First-principles data

optB88-vdW//r²SCAN+rVV10 gives the reaction OH* + Si(OH)(OtBu)3 → C12H27O4Si* + H2O (Si(OH)(OtBu)3 = tris(tert-butoxy)(hydroxy)silane) at a full inhibitor layer of (dimethylamino)trimethylsilane (bound by SiMe3(NMe2) + H* → SiC3H9* + C2H7N; 2.8 per nm²) on a-SiO2 with an OH site density of 4.1 sites/nm² (1.45 nm² of surface per supercell) (remark: not checked against measurements; one patch of a glass that a learned potential made; the slab has a lower form) a transition-state energy (relative to the separated reactants) of 1.80 eV, an activation barrier (from the adsorbed state) of 2.85 eV, a shift of the transition-state energy by the inhibitor (inhibited less uninhibited surface, each at its best site) of 2.14 eV and a reaction energy (from the separated reactants to the separated products) of 1.62 eV. rev-vdW-DF2//r²SCAN+rVV10 gives the reaction [C4H9S]* + SiH(NMe2)3 → NMe2* + [C4H9S]SiH(NMe2)2 (SiH(NMe2)3 = tris(dimethylamino)silane) at a full inhibitor layer of butanethiol (bound by BuSH → C4H9S* + ½ H2; 5.7 per nm²), less one molecule per cell, on bare Ru(0001) (1.57 nm² cell) (remark: not checked against measurements; from a constrained structure, not a true saddle) a transition-state energy (relative to the separated reactants) of 4.20 eV and an activation barrier (from the adsorbed state) of 4.73 eV. optB88-vdW//r²SCAN+rVV10 predicts that the reaction C6H13S* + H2 → HexSH + H* at a full inhibitor layer of hexanethiol (bound by HexSH → C6H13S* + ½ H2; 5.6 per nm²) on clean TiN (100) facet (1.78 nm² of surface per supercell) (remark: r2SCAN+rVV10 missed its lab check on layers' densities and losses; a higher saddle may lie on the way) has a transition-state energy (relative to the separated reactants) of 1.14 eV and a largest barrier from a minimum on the path itself of 0.70 eV. rev-vdW-DF2//r²SCAN+rVV10 gives the reaction Y(MeCp)3 → C18H20Y* + H* (by C-H scission; Y(MeCp)3 = tris(methylcyclopentadienyl)yttrium) on bare tungsten(110) (1.13 nm² of surface per supercell) (remark: r2SCAN+rVV10 missed its lab check on barriers; crowded by its periodic images) a transition-state energy (relative to the separated reactants) of -3.21 eV. rev-vdW-DF2//r²SCAN+rVV10 gives the reaction O-H* + MoCl5 → O-MoCl4* + HCl at a full inhibitor layer of FC6H4NH2 (bound by FC6H4NH2 + OH* → C6H5NF* + H2O; 3.6 per nm²) on a-Al2O3 with an OH site density of 7.2 sites/nm² (1.11 nm² of surface per supercell) (remark: not checked against measurements; from a constrained structure, not a true saddle; one patch of a glass that a learned potential made; the slab has a lower form) a transition-state energy (relative to the separated reactants) of 0.93 eV and a shift of the transition-state energy by the inhibitor (inhibited less uninhibited surface, each at its best site) of 1.94 eV. optB88-vdW//r²SCAN+rVV10 predicts that the reaction N-H* + Ru(EtCp)2 → N-Ru(EtCp)* + EtCpH (Ru(EtCp)2 = bis(ethylcyclopentadienyl)ruthenium) at a full inhibitor layer of octylphosphonic acid (bound by OctPO3H2 + NH2* → PC8H18O3* + NH3; 4.3 per nm²), less one molecule per cell, on amorphous Si3N4 with surface densities of 4.3 NH2 and 4.3 NH per nm² (1.16 nm² of surface per supercell) (remark: not checked against measurements; from a constrained structure, not a true saddle; its edge-sharing tetrahedra may be unusually reactive; one patch of a glass that a learned potential made; the reference layer relaxed to a lower form; the slab has a lower form) has a transition-state energy (relative to the separated reactants) of 6.04 eV, an activation barrier (from the adsorbed state) of 6.89 eV and a shift of the transition-state energy by the inhibitor (inhibited less uninhibited surface, each at its best site) of 4.74 eV. r²SCAN+rVV10 predicts that the reaction O-H* + HfCp(NMe2)3 → O-Hf(C5H5)(NMe2)2* + HNMe2 (HfCp(NMe2)3 = (cyclopentadienyl)tris(dimethylamido)hafnium) at a full inhibitor layer of 1-hexyne (bound by BuCCH + OH* → C6H9* + H2O; 5.0 per nm²) on a-HfO2 with an OH site density of 6.7 sites/nm² (1.19 nm² of surface per supercell) (remark: not checked against measurements; from a constrained structure, not a true saddle; one patch of a glass that a learned potential made) has a transition-state energy (relative to the separated reactants) of 7.00 eV, an activation barrier (from the adsorbed state) of 7.81 eV and a shift of the transition-state energy by the inhibitor (inhibited less uninhibited surface, each at its best site) of 8.73 eV. r²SCAN+rVV10 predicts that the reaction Ru(EtCp)2 → Ru(EtCp)* + EtCp* (Ru(EtCp)2 = bis(ethylcyclopentadienyl)ruthenium) at a full inhibitor layer of p-toluidine (bound by toluidine → C7H8N* + ½ H2; 4.0 per nm²) on bare copper(111) (1.48 nm² of surface per supercell) (remark: not checked against measurements; a surface atom is drawn up, over an unknown barrier; from a constrained structure, not a true saddle; the inhibitors move aside, over an unknown barrier) has a transition-state energy (relative to the separated reactants) of 3.76 eV and an activation barrier (from the adsorbed state) of 4.39 eV. r²SCAN+rVV10 predicts that the reaction Mo(CO)2(NO)* + H2 → MoH(CO)2(NO)* + H* (with that H on an atom that held the fragment) on amorphous WO3 with 4.1 OH per nm² (a model of tungsten's native oxide), carrying the product of O-H* + Mo(MeCp)(CO)2(NO) → O-Mo(CO)2(NO)* + MeCpH (1.46 nm² cell) (remark: not checked against measurements; a lower path may exist; one patch of a glass that a learned potential made; the path was followed in a higher electronic state; the precursor's own reaction is doubtful) has a transition-state energy (relative to the separated reactants) of 1.23 eV. optB88-vdW//r²SCAN+rVV10 predicts that the reaction InCp → C5H4In* + H* (by C-H scission; InCp = (cyclopentadienyl)indium) at a full inhibitor layer of aniline (bound by aniline → C6H6N* + ½ H2; 2.6 per nm²) on bare Mo(110) (1.54 nm² cell) (remark: not checked against measurements; an unconfirmed saddle; the inhibitors move aside, over an unknown barrier) has a transition-state energy (relative to the separated reactants) of 1.28 eV, an activation barrier (from the adsorbed state) of 1.91 eV and a shift of the transition-state energy by the inhibitor (inhibited less uninhibited surface, each at its best site) of 3.10 eV. optB88-vdW//r²SCAN+rVV10 gives the reaction Hf(NMe2)4 → C8H23HfN4* + H* (by C-H scission; Hf(NMe2)4 = tetrakis(dimethylamido)hafnium) at a full inhibitor layer of pyridine (bound by pyridine → C5H4N* + ½ H2; 4.2 per nm²), less one molecule per cell, on bare platinum(111) (1.67 nm² of surface per supercell) (remark: not checked against measurements) a transition-state energy (relative to the separated reactants) of 0.04 eV, an activation barrier (from the adsorbed state) of 1.12 eV, a shift of the transition-state energy by the inhibitor (inhibited less uninhibited surface, each at its best site) of 2.96 eV and a reaction energy (from the separated reactants to the adsorbed products) of -0.71 eV. optB88-vdW//r²SCAN+rVV10 gives the reaction Ru(tmm)(CO)3 → Ru(tmm)(CO)2* + CO (Ru(tmm)(CO)3 = tricarbonyl(trimethylenemethane)ruthenium) at a full inhibitor layer of (dimethylamino)trimethylsilane (bound by SiMe3(NMe2) + H* → SiC3H9* + C2H7N; 3.4 per nm²) on dimerized Si(100)-(2×1) slab bearing one OH per dimer along one side of the row and one H per dimer along the other (1.18 nm² of surface per supercell) (remark: not checked against measurements; a surface atom is drawn up, over an unknown barrier; from a constrained structure, not a true saddle; its electronic state is in doubt; other bonds change too) a transition-state energy (relative to the separated reactants) of 4.71 eV, an activation barrier (from the adsorbed state) of 5.25 eV and a shift of the transition-state energy by the inhibitor (inhibited less uninhibited surface, each at its best site) of 3.76 eV.